When Ca2Co3O5 (Cmmm) is calculated with PBEsol, the magnetic moment is 0.49 μB per atom.
We ran r²SCAN on the thallium metaphosphate (001) surface (P2_1/c, no. 14) (thickness t = 6.0 Å) and found that its electron affinity is 2.41 eV.
We ran r²SCAN on indium replacing tin (In_Sn) in SnGeSi4 (P-3m1, no. 164) (1/6 substitution) and found that its density of states within about 0.4 eV of the Fermi level is 0.079 states/eV per atom.
When the MgZrZn2 (110) surface (Fm-3m, no. 225) (thickness t = 11.5 Å) is calculated with GAM (remark: doubtful: it includes the strain energy of another functional's geometry), the surface energy is 1.40 J/m².
We ran PBEsol on a neutral vacant rhodium site (Va_Rh) in NbRhCo2 (P4/mmm, no. 123) (32-atom host supercell) and found that its density of states within about 0.4 eV of the Fermi level is 1.024 states/eV per atom.
When Sn6B3O9BrCl2 (R3, no. 146) is calculated with PBEsol, the volume is 18.1 Å³ per atom.
We ran r²SCAN+SOC on SrRuIrGa2 (I-4m2, no. 119) and found that its density of states within about 0.4 eV of the Fermi level is 0.732 states/eV per atom.
We ran HISS on the ordered In0.2Al0.8P (100) surface (I-4, no. 82) (thickness t = 8.8 Å) and found that its ionization energy is 6.30 eV.
We ran r²SCAN on indium replacing niobium (In_Nb) in palmierite-type Ba3Nb2O8 (1/4 substitution) and found that its substitution energy is 10.04 eV.
When the (100) surface of SnTe3 (P4/nmm) (8.8 Å film) is calculated with r²SCAN (remark: doubtful: the cells may differ in a second way, such as a distortion that only some of them made, so their differences needn't come from the stated change), the surface energy is 0.19 J/m².
When neutral palladium on the zirconium site (Pd_Zr) in Zr2PdSi2 (P4/mbm, no. 127) (40-atom supercell, elemental reference states) is calculated with MS0 (remark: doubtful: it includes the strain energy of another functional's geometry), the formation energy is 1.64 eV.
We ran rev-vdW-DF2 on a neutral vacant tin site (Va_Sn) in NiSn2 (Fm-3m, no. 225) (24-site supercell, μ_Ni at the Ni-rich limit) (remark: doubtful: it includes the strain energy of another functional's geometry) and found that its formation energy is 0.75 eV.